Computed values

| Compound | Case | Functional | Remark | Bond dissociation energy at 0 K [eV] |
|---|---|---|---|---|
| the gas-phase dissociation Co(CO)2(NO) → Co(CO)2 + NO | - | B2GP-PLYP-D3(BJ)//ωB97X-D3(BJ) | not checked against measurements; the double hybrid and the other functionals disagree; spin-contaminated | 0.52 |
| the gas-phase dissociation SrMe2 → SrMe + CH3 | - | CCSD(T)//ωB97X-D3(BJ) | not checked against measurements | 1.96 |
| gas-phase dissociation InMe(dmp) → InMe + dmp | dmp: 3-dimethylaminopropyl | B2GP-PLYP-D3(BJ)//ωB97X-D3(BJ) | not checked against measurements | 1.52 |
| gas-phase dissociation GeH2(NHMe2) → GeH2 + HNMe2 | - | CCSD(T)//ωB97X-D3(BJ) | not checked against measurements | 1.22 |
| gas-phase dissociation Al(NEt2)3 → Al(NEt2)2 + NEt2 | - | PBE0-D3(BJ)//ωB97X-D3(BJ) | not checked against measurements | 3.74 |
| the gas-phase dissociation GaHF2 → GaHF + F | - | PBE0-D3(BJ)//ωB97X-D3(BJ) | not checked against measurements | 5.27 |
| gas-phase dissociation SiI(NMe2) → SiI + NMe2 | - | B2GP-PLYP-D3(BJ)//ωB97X-D3(BJ) | not checked against measurements | 3.93 |
| reaction ScOBr(g) → ScBr(g) + O(g) | - | PBE0-D3(BJ)//ωB97X-D3(BJ) | not checked against measurements; a ground state's spin is unsure | 6.92 |
| dissociation of gaseous TiCl(OH)3 into TiCl(OH)2 and OH | - | r2SCAN-D4//ωB97X-D3(BJ) | not checked against measurements | 4.64 |
| gas-phase dissociation Ta(NtBu)H → TaH + NtBu | - | r2SCAN-D4//ωB97X-D3(BJ) | not checked against measurements; a ground state's spin is unsure; lacks the spin-orbit correction | 6.19 |
| the gas-phase dissociation RuH(PF3)3 → RuH(PF3)2 + PF3 | - | B2GP-PLYP-D3(BJ)//ωB97X-D3(BJ) | not checked against measurements | 1.82 |
| reaction CHF2CF2(g) → C2F4(g) + H(g) | parent molecule: 1,1,2,2-tetrafluoroethyl radical | B2GP-PLYP-D3(BJ)//ωB97X-D3(BJ) | not checked against measurements | 2.13 |
| reaction FeH(CO)2(g) → Fe(CO)2(g) + H(g) | - | r2SCAN-D4//ωB97X-D3(BJ) | not checked against measurements; the double hybrid and the other functionals disagree; a ground state's spin is unsure | 2.53 |
| gas-phase dissociation TiCl3(OPh) → TiCl3 + OPh | - | ωB97M-V//ωB97X-D3(BJ) | not checked against measurements | 3.04 |
| reaction CHF2CN(g) → CHFCN(g) + F(g) | parent molecule: difluoroacetonitrile | CCSD(T)//ωB97X-D3(BJ) | not checked against measurements | 4.57 |
| gas-phase dissociation TaF5(NCMe) → TaF4(NCMe) + F | NCMe: acetonitrile | PBE0-D3(BJ)//ωB97X-D3(BJ) | not checked against measurements | 6.07 |
| gas-phase dissociation dmae → CH2NMe2 + HCHO | parent molecule: 2-dimethylaminoethoxyl radical | ωB97M-V//ωB97X-D3(BJ) | not checked against measurements | 0.18 |
| dissociation of gaseous SO into S and O atoms | - | ωB97M-V//ωB97X-D3(BJ) | not checked against measurements | 5.40 |
| the gas-phase dissociation FeOF → FeO + F | - | ωB97M-V//ωB97X-D3(BJ) | not checked against measurements; the double hybrid and the other functionals disagree; a ground state's spin is unsure | 4.92 |
| gas-phase dissociation nBuSH → CH3CH2CH2CHSH + H | parent molecule: 1-butanethiol | r2SCAN-D4//ωB97X-D3(BJ) | not checked against measurements | 3.72 |
| reaction AlHF(g) → AlH(g) + F(g) | - | B2GP-PLYP-D3(BJ)//ωB97X-D3(BJ) | not checked against measurements | 5.31 |
| gas-phase dissociation Al(vinyl)Cl2 → AlCl2 + C2H3 | - | ωB97M-V//ωB97X-D3(BJ) | not checked against measurements | 4.00 |
| the gas-phase dissociation LaCl3(NH3) → LaCl3 + NH3 | - | r2SCAN-D4//ωB97X-D3(BJ) | not checked against measurements | 1.20 |
| dissociation of gaseous Al(OH)3 into Al(OH)2 and OH | - | PBE0-D3(BJ)//ωB97X-D3(BJ) | not checked against measurements | 5.26 |